HSE06-D3(BJ)//r²SCAN+rVV10 run on hydroxylated α-quartz SiO₂(0001) (9.7 geminal silanols/nm²), etch step (*O)2Si(OH)2 + H2O(g) + H2O(g) → (*O)Si(OH)3 + *OH + H2O(g) (H2O breaking the Si-O back bond, with a second H2O as the proton's relay), simulation cell of 1.44 nm² (remark: not checked against measurements) finished: co-adsorption energy of the two reactant molecules (negative if bound) = -1.09 eV, reaction energy from separated reactants to separated products = 0.94 eV, E(separated products) − E(separated reactants) at the best site found = 0.19 eV, reaction energy from separated reactants to adsorbed products = 0.35 eV